Calculated properties

Calculations on Pd₄MnSc₅ (space group P4/mmm) (AFM, alternating (001) planes) with DFT-PBEsol yield a magnetic moment per atom of 0.0 μ_B/atom. Calculations on Pb₂Ir₃Co₃Ca₄ (space group R3̄m) ((0001)-plane biaxial strain: +3%) with DFT-PBEsol yield a magnetic moment per atom of 0.3 μ_B/atom. Calculations on Mn₃Ti₉CN₂ (space group P3̄m1) with optPBE-vdW yield a magnetic moment per atom of 0.5 μ_B/atom. With hybrid DFT (HSE06), we obtain for NiBaO₂ (space group P3₁21) (all spins aligned parallel) a magnetic moment per atom of 0.5 μ_B/atom. Calculations on AgTiF₆ (space group P1̄) with DFT (r2SCAN) yield a magnetic moment per atom of 0.1 μ_B/atom. Calculations on Sr2YFeO6 (space group Fm-3m) with vdW-DF2 yield a magnetic moment per atom of 0.3 μ_B/atom. Calculations on In₃Rh₂Fe (space group P4/mmm) with r²SCAN+SOC (remark: not the ground state) yield a magnetic moment per atom of 0.4 μ_B/atom. With DFT (r2SCAN), we obtain for Zn₄FeMn (space group Immm) a magnetic moment per atom of 1.0 μ_B/atom. With rMGGAC, we obtain for Sr3Fe3Si2SbO14 (space group P321) (spins up-up-down) a magnetic moment per atom of 0.2 μ_B/atom. With DFT-PBEsol, we obtain for SrLaFeSnO6 (space group Pc) (remark: not the ground state) a magnetic moment per atom of 0.5 μ_B/atom. With HISS, we obtain for CoCdC₄N₄Se₄ (space group I4̄) a magnetic moment per atom of 0.2 μ_B/atom. Calculations on Ni₂Fe₇ (space group P3̄m1) with DFT-PBEsol yield a magnetic moment per atom of 2.1 μ_B/atom. With DFT (LDA), we obtain for MnS (space group I-4m2) a magnetic moment per atom of 0.0 μ_B/atom. With PBEsol+U, we obtain for PbCu₂Dy (space group Fm3̄m) a magnetic moment per atom of 1.2 μ_B/atom. With DFT-PBEsol, we obtain for VFe2Ni3 (space group P4/mmm) a magnetic moment per atom of 1.0 μ_B/atom. Calculations on MgMnCoPt (space group F-43m) with rMS-RPBEl yield a magnetic moment per atom of 1.2 μ_B/atom. With LDA+U, we obtain for TaFePb₂O₆ (space group P4/mmm) ((110)-plane biaxial strain: -1.2%) (remark: not the ground state) a magnetic moment per atom of 0.5 μ_B/atom. Calculations on Co₆TaHf₂Sc₃ (space group Cmmm) with r²SCAN+rVV10 yield a magnetic moment per atom of 0.4 μ_B/atom. With DFT-PBEsol, we obtain for SnPu₃ (space group P4mm) a magnetic moment per atom of 0.0 μ_B/atom. With HSE12, we obtain for PdFe₂ (space group P3̄m1) (at the lattice parameters of Fe₂Ni) a magnetic moment per atom of 2.3 μ_B/atom. Calculations on Co3Ga (space group Pm-3m) (-2% biaxial strain in the (001) plane) with DFT-PBEsol yield a magnetic moment per atom of 1.0 μ_B/atom. With HSEsol, we obtain for Rh₂USi₂ (space group I4/mmm) ((110)-plane biaxial strain: +3.6%) a magnetic moment per atom of 0.0 μ_B/atom. Calculations on Ni₂Co₂GeSi (space group P4mm) with DFT (LDA) yield a magnetic moment per atom of 0.0 μ_B/atom. Calculations on SnRu₃Cr₂ (space group P4/mmm) (at the lattice parameters of Cr₂Ru₃Al) with BEEF-vdW yield a magnetic moment per atom of 0.5 μ_B/atom.